First-principles data

formula; space group; system; method; remark; substitutional energy [eV]
CuSbTe; Pnma; manganese dopant on a copper site, sublattice concentration 1/8; MACE-MPA-0 (machine-learned potential); -; 0.43
B2 TiCo; Pm-3m; Mo substituting for Ti, 1 in 16; r2SCAN; -; 0.97
Sr2Zn4AlSn3; C222; indium dopant on a zinc site (site 2 of 3), sublattice concentration 1/12; r²SCAN+rVV10; -; 0.29
CdSn3Se4; P4/mmm; Bi substituting for Sn (site 2 of 2), 1 in 12; AM05; doubtful: it includes the strain energy of another functional's geometry; 0.51
CaAgAsO4; I-4; potassium dopant on a calcium site, sublattice concentration 1/4; HSE06; doubtful: it includes the strain energy of another functional's geometry; 4.36
MnFeCo2Ni4; P4/mmm; Pt substituting for Co (next to 4 Mn and 8 Ni), 1 in 8; MACE-MPA-0 (machine-learned potential); -; -0.73
PdAu3Ag5Sn3; P3m1; Cu substituting for Pd, 1 in 4; PET-OMAD-S (machine-learned potential); -; 0.72
MgLaAg2; P6_3/mmc; gold dopant on a silver site, sublattice concentration 1/16; r2SCAN; -; -1.11
Ru2O5; C2/c; F substituting for O (site 2 of 3), 1 in 20; PBEsol; -; -1.10
Th5Pb3; P6_3/mcm; zirconium dopant on a thorium site (8-fold site), sublattice concentration 1/20; HSE06; -; 0.29
WPd3Cu2; P4/mmm; chromium dopant on a tungsten site, sublattice concentration 1/4; PET-OMat-S (machine-learned potential); -; 0.15
MgAl2O4 spinel; Fd-3m; mercury dopant on an aluminum site, sublattice concentration 1/16; PET-OMat-S+D3(BJ) (machine-learned potential); -; 9.13